According to LAK on r2SCAN geometries, an O atom (bonded to 2 Ga and 1 Zn; 3.07 Å from the defect) at an O vacancy holding two H (charge +2; as one H on metal and a hydroxyl; the missing O was bonded to 1 Ga and 3 Zn; nearest metals Zn at 1.8 Å, Zn at 1.9 Å, Zn at 2.7 Å, Ga at 3.1 Å and In at 3.4 Å) in InGaZnO₄ in the amorphous phase (remark: such values missed their lab check; a learned potential made the glass; the sign means little, as η is near 1) has a ¹⁷O quadrupole coupling constant (C_Q) of 4.21 MHz.